Simulation summary

Task: estimate the PBEsol result for Zr2SrBaO6 in Fm-3m, #225 (on the lattice of BaSrTi2O6).
Answer: mean distance to the nearest neighbour 2.131 Å and mean distance from the Zr site to its 6 nearest neighbours 1.968 Å

Task: estimate the PBE+D3(BJ) result for ordered ScTe0.5Se0.5 in P3m1, #156 (+1.6% biaxial strain in the (0001) plane, other dimensions held).
Answer: mean distance to the nearest neighbour 2.787 Å, shortest distance from Se to its first shell of neighbours 2.621 Å and longest distance from Se to its first shell of neighbours 2.845 Å

Task: estimate the PBEsol result for Sc2GeSiO7 in Cm, #8 (+3% biaxial strain in the (001) plane, other dimensions held).
Answer: mean distance to the nearest neighbour 1.777 Å, shortest distance from Ge to its first shell of neighbours 1.749 Å and longest distance from Ge to its first shell of neighbours 1.774 Å

Q: What does rev-vdW-DF2 give for WTaS4 in P-6m2, #187 (on the lattice of TaWSe4)?
A: The mean distance to the nearest neighbour is 2.481 Å and the mean distance from the S site to its 3 nearest neighbours is 2.481 Å.

Q: What does LDA give for zinc-blende TaN in F-43m (remark: doubtful)?
A: The mean distance to the nearest neighbour is 2.023 Å.

Task: estimate the PBE result for tin disulfide in Fd-3m, #227 (+2.25% biaxial strain in the (001) plane, other dimensions held).
Answer: mean distance to the nearest neighbour 2.605 Å, shortest distance from Sn to its first shell of neighbours 2.605 Å and longest distance from Sn to its first shell of neighbours 2.629 Å

Task: estimate the r2SCAN result for VTi4CN4 in Immm, #71 (+1.6% biaxial strain in the (001) plane, other dimensions held).
Answer: mean distance to the nearest neighbour 2.123 Å, shortest distance from N to its first shell of neighbours 2.124 Å and longest distance from N to its first shell of neighbours 2.169 Å

Task: estimate the PBEsol result for NiIr7 in C2/m, #12 (+2.4% biaxial strain in the (100) plane, other dimensions held).
Answer: mean distance to the nearest neighbour 2.703 Å, shortest distance from Ir to its first shell of neighbours 2.695 Å and longest distance from Ir to its first shell of neighbours 2.762 Å